We ran vdW-DF-cx on sulfur replacing selenium (S_Se) in YSeO₃F (P2₁/c, No. 14) (1 in 4) (remark: doubtful: it includes the strain energy of another functional's geometry) and found that its substitution energy is -1.78 eV.